Q: What does PBE0-D3(BJ)//ωB97X-D3(BJ) give for the gas-phase bond fission of CH2FCH2F yielding CH2FCH2 + F (parent molecule: 1,2-difluoroethane) (remark: not checked against measurements)?
A: The bond dissociation energy at 0 K is 4.65 eV.

Task: estimate the PBEsol (partly with r2SCAN force constants) + T-matrix and Boltzmann transport result for a hafnium dopant on a silicon site in 4H-CSi (4H polytype, quasi-cubic (k) Si site, neutral, 1e20 defects/cm³, averaged over directions) (remark: the same calculation in r2SCAN missed its lab check; from a small supercell, whose images affect the defect strongly).
Answer: 300 K lattice thermal conductivity with phonon MFPs boundary-limited to 20 nm 25.2 W m-1 K-1, 300 K lattice thermal conductivity with phonon MFPs boundary-limited to 100 nm 52.6 W m-1 K-1 and 300 K lattice thermal conductivity with phonon MFPs boundary-limited to 1000 nm 78.5 W m-1 K-1